ordered GeS₁.₇₅Se₀.₂₅ in R3m by SevenNet-l3i5 (machine-learned potential) → shear modulus (Hill average) 24.10 GPa, Young's modulus (Hill average) 61.41 GPa, elastic constant C11 82.11 GPa, elastic constant C12 26.87 GPa, elastic constant C13 23.52 GPa, elastic constant C33 95.68 GPa
CdPbBr₄, sheet by PBEsol → electron effective mass 0.53 electron masses